DFT results

Calculations on CsKRb$_{2}$Mg$_{4}$As$_{4}$ in I4mm with HSE06 yield an elastic Debye temperature of 234.5 K. With PBEsol, we obtain for CaAg in Cmcm a density of states within about 0.2 eV of the Fermi level of 0.568 states/eV per atom, a mean Fermi velocity of 5.244 10⁵ m/s, a Drude plasma energy (mean over directions) of 4.938 eV and a resistivity times mean free path, ρλ (mean over directions) of 13.39 10⁻¹⁶ Ω m². Calculations on perovskite KTaO$_{3}$ with HSEsol yield a theoretical band gap of 3.54 eV. Experimentally, it has a band gap of 3.5 eV (perovskite). Calculations on Ca$_{2}$PdNiZn in Imm2 with r2SCAN yield a volume of 20.1 Å³/atom. Calculations on CsCu$_{2}$BiCl$_{6}$ in R$\bar{3}$ (uniaxially strained by -2% along [0001]) with vdW-DF3-opt1 yield a theoretical smallest direct gap of 2.017 eV. With LDA, we obtain for Ga$_{3}$AlPAs$_{3}$ in P3m1 (ε$_{biax}$ = -1% in the (0001) plane) a theoretical band gap of 0.82 eV. Calculations on InAlSe3 in C2/m with mTASK yield a mean electron effective mass of 0.70 m_e. With HSE06, we obtain for ZnGeS3 in R-3 a volume of 20.5 Å³/atom. Calculations on Si$_{4}$C$_{3}$Ge in I$\bar{4}$2m (under an applied pressure of 5 GPa) with TM yield a volume of 12.0 Å³/atom. Calculations on HgIn$_{4}$As$_{4}$Se in R3m with PET-OMat-S (machine-learned potential) yield a shear modulus (Hill average) of 23.25 GPa, a Young's modulus (Hill average) of 59.86 GPa, an elastic constant C11 of 81.98 GPa, an elastic constant C12 of 30.11 GPa, an elastic constant C13 of 26.98 GPa and an elastic constant C33 of 90.80 GPa. With r2SCAN, we obtain for CdCuO2 in I-42d a net magnetic moment of 0.25 μB/atom. With HSE06, we obtain for InAsO$_{4}$ in Cmcm a formation energy of -1.47 eV/atom. Experimentally, InAsO4 (phase not stated) has a formation enthalpy of -233.8 kcal/mol (298 K). Calculations on ZnLa2 in Cmcm with PBEsol yield a bulk modulus of 40 GPa. Calculations on TaCu$_{2}$In in Fm$\bar{3}$m with LDA yield a density of states within about 0.2 eV of the Fermi level of 0.511 states/eV per atom and a mean Fermi velocity of 3.454 10⁵ m/s. With PBEsol, we obtain for SrZrCu$_{2}$Zn$_{2}$ in P$\bar{3}$m1 a density of states within about 0.2 eV of the Fermi level of 0.651 states/eV per atom, a shear modulus (Hill average) of 26.75 GPa, a Young's modulus (Hill average) of 70.84 GPa, an elastic constant C11 of 142.5 GPa, an elastic constant C12 of 65.68 GPa and an elastic constant C13 of 28.94 GPa. With PBEsol, we obtain for In$_{4}$GaAl$_{3}$P$_{8}$ in P$\bar{4}$m2 a static dielectric constant of 12.4. With PBEsol, we obtain for TlSiP in R3m (lattice fixed to that of AlSiP) a density of states within about 0.2 eV of the Fermi level of 0.072 states/eV per atom. Calculations on ScSn$_{3}$C$_{3}$N in Pm with LAK yield a mean electron effective mass of 0.24 m_e. With LDA, we obtain for Ti$_{10}$PbSi in C2/m a volume of 16.1 Å³/atom. With r2SCAN, we obtain for Al$_{3}$As$_{2}$N in Cmc2$_{1}$ a formation energy of -0.83 eV/atom. With PET-OMat-S (machine-learned potential), we obtain for Mg$_{3}$Cu$_{2}$ZnSi$_{2}$ in P3m1 a lowest optical phonon at the zone centre (negative if imaginary) of 74.05 cm⁻¹. With LDA, we obtain for NaTl$_{2}$InBr$_{4}$ in P2/m a theoretical smallest direct gap of 1.446 eV. Calculations on Cs$_{2}$RbGaF$_{6}$ in R$\bar{3}$ with SevenNet-0 (machine-learned potential) yield a bulk modulus of 31 GPa. Calculations on RbKO2 in C2/c (+1.5% uniaxial strain along [001]) with PET-MAD-S 1.6+D3(BJ) (machine-learned potential) yield a lowest optical phonon at the zone centre (negative if imaginary) of 65.24 cm⁻¹. With r2SCAN, we obtain for CsAgAsCl$_{6}$ in C2 a shortest distance from Ag to its first shell of neighbours of 2.448 Å and a longest distance from Ag to its first shell of neighbours of 2.497 Å. With HSE06, we obtain for MgZrO$_{3}$ in R$\bar{3}$c a volume of 12.0 Å³/atom. With HSE06, we obtain for Na2HgSe2 in I4/mmm (+1.6% biaxial strain in the (001) plane, other dimensions held) a theoretical band gap of 2.01 eV. With HSEsol, we obtain for La$_{3}$Hg$_{2}$ in I4/mmm a volume of 30.1 Å³/atom. With r2SCAN+SOC, we obtain for W4Rh in I4/mmm a density of states within about 0.2 eV of the Fermi level of 1.220 states/eV per atom. With PBEsol, we obtain for PtCu$_{3}$ in Cmmm an electron-phonon coupling constant λ of 0.113 and an electrons' mean free path at 300 K of 32.37 nm. With PBEsol, we obtain for NbRu4Al3 in Pmmm a bulk modulus of 229 GPa. Calculations on AgPN$_{2}$ in I$\bar{4}$2d (under an applied pressure of 8 GPa) with r2SCAN yield a lattice constant a of 4.808 Å, a lattice constant c of 7.356 Å, a density of 6.518 g/cm³, a mean distance to the nearest neighbour of 1.810 Å, a shortest distance from N to its first shell of neighbours of 1.629 Å and a longest distance from N to its first shell of neighbours of 1.629 Å.